DFT results

rhombohedral CaCN2 in R-3m, no. 166 | a calculation of effective masses (r²SCAN on HSE06's structure, without spin-orbit coupling) | average hole effective mass 1.07 m₀ | conduction-band density of states effective mass 0.63 m₀ | effective electron mass m_n* in the direction of lowest mass 0.52 m₀ | electron effective mass in the heaviest direction 0.98 m₀ | splitting between the lowest and next conduction bands at the conduction band minimum 2.67 eV | DOS effective mass m_d* for holes 1.97 m₀
Pa4Co4InSn3 in P-43m | r²SCAN | ρ 10.62 g/cm3 | energy relative to the most stable decomposition products 48 meV per atom | E_coh 5.03 eV atom⁻¹ | DOS at the Fermi level 0.61 per eV per atom
cubic Li-Ir-Al compound Li2IrAl in F-43m, no. 216 | GGA-PBEsol | ρ(300 K) 6 μΩ-cm
Heusler InZrNi2 in Fm-3m, no. 225 | PBEsol, quasi-harmonic to first order | average linear thermal expansion coefficient at 300 K (PBEsol) 12.2 ×10⁻⁶ K⁻¹ | average α_L (PBEsol, 300–1000 K) 12.7 ×10⁻⁶ K⁻¹ | average Grüneisen parameter at 300 K (PBEsol) 2.12 | PBEsol thermal pressure coefficient at 300 K 5.66 MPa/K